DFT results

formula; symmetry; theory; lowest zero-momentum exciton energy E_X (G0W0/BSE) [eV]; theoretical binding energy of the exciton associated with the optical gap [eV]
HgNa2SiS4; No. 82; G0W0 with the Bethe-Salpeter equation (from r²SCAN); 3.66; 0.41
NbCsO2F2; No. 38; G0W0 with the Bethe-Salpeter equation (from r²SCAN); 4.20; 1.64